| formula | symmetry | method | remark | result |
|---|---|---|---|---|
| LiZrPdIn | P4/nmm | vdW-DF | - | average volume per atom 19.9 A^3/atom |
| Ru2NiCu5 | P3m1 | r²SCAN | - | DOS near E_F (about ±0.2 eV) 0.767 states/eV per atom |
| Cu2CdGeTe4 | I-42m | r²SCAN | - | heat of formation -0.23 eV per atom |
| AgCu5 | P-62m | EAM (force field) | without LO-TO splitting | highest phonon wavenumber at q = 0 (without LO–TO splitting) 235 cm^-1 |